Calculated properties

According to HSE06+D3(BJ), Nb1 Se8 Sn2 Ti1 [P3m1] (in the unit cell of TiSn2NbS8) has a calculated band gap of 0.00 eV. According to OFR2, As1 Fe1 Ti1 [P-62m] has a calculated band gap of 0.00 eV.